First-principles data

1. Ca2InN [Cmcm]: r2SCAN r2SCAN resistivity of a square wire of width 8 nm at 300 K, including any spin-orbit correction 81.3 μΩ cm, Drude relaxation time at 300 K (r2SCAN, with any spin-orbit correction) 5.9 fs, phonon contribution to the resistivity at 77 K from Ziman's formula with the r2SCAN functional and any spin-orbit coupling (SOC) correction 23.36 μΩ cm, unscreened plasma frequency (r2SCAN, spin-orbit corrected where applicable) 2.84 eV, phonon-limited (1/ρ)(dρ/dT) at T = 300 K 0.344 % per K, resistivity anisotropy ρ<sub>max</sub>/ρ<sub>min</sub> (r2SCAN, with any spin-orbit correction) 45.63
2. Sr<sub>2</sub>Zn<sub>3</sub>Si (strontium zinc silicide) [Fmmm]: r2SCAN+rVV10 net spin moment 0.00 μ_B/atom
3. Ca<sub>2</sub>Cu<sub>3</sub>Ga<sub>6</sub> intermetallic [P-62m]: r2SCAN, from the optical spectrum ħω_p (Drude) 4.12 eV
4. Ag<sub>6</sub>ZnSn intermetallic [Amm2]: r2SCAN crystal density 9.76 g/cm^3, energy above the convex hull of competing phases 41 meV/atom, cohesive energy E<sub>c</sub> 2.72 eV/atom, total DOS at the Fermi energy 0.27 per eV per atom
5. TaFeSi (tantalum iron silicide) [Pnma]: r2SCAN heat of formation -0.53 eV/atom
6. MnFeSn<sub>4</sub> intermetallic [I422]: r2SCAN+rVV10 net spin moment 0.00 μ_B/atom
7. Mn<sub>5</sub>V<sub>4</sub>O<sub>12</sub> (manganese vanadium oxide) [C2/c]: r2SCAN+U crystal density 4.76 g/cm^3, energy above the convex hull of competing phases 10 meV/atom
8. beta-VO(SO4) [Pnma]: HSE06 (remark: without scattering by spins) phonon thermal conductivity along a at 300 K from the BTE with HSE06 force constants 3.31 W/(m·K), lattice thermal conductivity along the b axis at 300 K from the Boltzmann transport equation with HSE06 4.70 W/(m·K), BTE-predicted c-direction phonon thermal conductivity κ<sub>ph</sub> at 300 K in HSE06 2.79 W/(m·K), average lattice thermal conductivity without isotope scattering at 300 K from the Boltzmann transport equation using HSE06 3.63 W/(m·K), maximum directional lattice thermal conductivity κ<sub>lat</sub> at T = 300 K (BTE with HSE06 force constants) 4.70 W/(m·K)